DFT (r2SCAN) run on intermetallic Hf2Ga2Al (C2/m) finished: 450 nm reflectance = 48 %, 550 nm reflectance = 50 %, 633 nm reflectance = 52 %, 650 nm reflectance = 52 %